Calculated properties

We ran PBE on a P_Ga^0 center (next to 1 P and 3 Sb) in Ga3PAsSb (P3m1) (24-atom host supercell) and found that its mean outward shift of the defect site's first shell of neighbours is 0.031 Å and its largest shift of a host atom is 0.050 Å.
When a Ge_Si^0 center in ordered Si0.5Ge0.5 (Pmma) (-1.2% biaxial strain in the (100) plane (cubic {110}), 32-atom supercell) is calculated with PBEsol, the mean outward shift of the defect site's first shell of neighbours is 0.039 Å and the largest shift of a host atom is 0.041 Å.
When a V_O^0 center in Na3OCl (Pm-3m) (40-atom host supercell) is calculated with r2SCAN, the mean outward shift of the defect site's first shell of neighbours is 0.056 Å and the largest shift of a host atom is 0.056 Å.
We ran PBEsol on an In_Sn^0 center in Ag6InSn (P4/mmm) (32-atom host supercell) and found that its mean outward shift of the defect site's first shell of neighbours is -0.010 Å and its largest shift of a host atom is 0.013 Å.